Simulation summary

We ran rigid-ion Morse (force field) on Si2GeO6 [Cm] and found that its E_mix (ref. GeO2 and SiO2, both C2/m) is 20.80 meV/atom.